Calculated properties

Within r²SCAN ΔSCF on r²SCAN+rVV10 geometries, a surface Zn atom (bonded to 3 O, and to P of the adsorbate; 1.4 Å below the adsorbate-free surface's top heavy atom) beside intact adsorbed PH3 on hydroxylated wurtzite ZnO(0001) (5.6 bridging OH/nm²) (coverage 0.92 × 10¹⁴ cm⁻²) (remark: its lab check passed, but had no case like this; the slab has an unscreened polarization field; the slab's own field lowers the top's lines by roughly 0.2 eV against the substrate's; a bond of the surface opens) is found to have a Zn 2p3/2 CLS relative to the substrate component of 0.45 eV and an initial-state Zn 2p3/2 chemical shift referenced to the substrate signal of 0.69 eV.